First-principles data

1. NdDy3S6 (P21/m): r2SCAN shifted to the HSE06 gap refractive index n at 5° from [100] (λ = 589 nm) 2.65, refractive index along the b axis at 589 nm 2.69, refractive index at 589 nm nearly normal to the ab plane 2.69
2. MnCr2VO6 (P1): r2SCAN+U shifted to the HSE06 gap principal index of refraction at λ = 589 nm with vibration direction 43° from c 2.91, principal index of refraction at λ = 589 nm with vibration direction 52° from c 3.21, index of refraction at 25° to the b-axis for a wavelength of 589 nm 3.26